Computed values

Crystal; Space group; Case; Method; Result
h-boron nitride; P6₃/mmc; -2.4% (0001) biaxial strain; rev-vdW-DF2; "strain-induced change in total energy 37.42 meV per atom; mean biaxial stress (tension positive) -29.32 GPa"
Sr3SO6; -; sheet; LDA; electron affinity (EA) 2.03 eV